Task: estimate the GGA-PBEsol result for spinel Cr2CoO4 (temperature: 300).
Answer: relative contribution of four-phonon processes to the scattering of heat-carrying modes at 300 K, from the Boltzmann transport equation with the PBEsol functional 4.8 % and phonon mean free path at 50% cumulative lattice thermal conductivity at 300 K (BTE, PBEsol) 158.1 nm

Task: estimate the GGA-PBEsol result for In2CuPSe2 (No. 119) (temperature: 300).
Answer: relative contribution of four-phonon processes to the scattering of heat-carrying modes at 300 K, from the Boltzmann transport equation with the PBEsol functional 24.6 % and phonon mean free path at 50% cumulative lattice thermal conductivity at 300 K (BTE, PBEsol) 331.4 nm